Simulation summary

r2SCAN run on rhombohedral yttrium oxyfluoride, interstitial Cr atom finished: shortest Cr–O bond length, q = -1 = 2.17 Å